First-principles data

Formula  System  Method  Remark  Initial-state oxygen 1s core-electron binding energy minus its mean value in the film without defects [eV]  Initial-state O 1s core-level binding energy shift relative to the same atom in the defect-free structure [eV]
non-crystalline InGaZnO4 formed by cooling at 270 kelvin per picosecond  O atom (bonded to 1 In, 1 Ga and 1 Zn; 3.90 Å from the defect) at an O vacancy (charge 0; the missing O was bonded to 1 In and 2 Zn; nearest metals Zn at 1.7 Å, Zn at 1.7 Å, In at 2.5 Å, Ga at 3.6 Å and Zn at 3.6 Å)  r²SCAN  not checked against measurements; a learned potential made the glass; with the core hole its sign may differ  -0.37  -0.31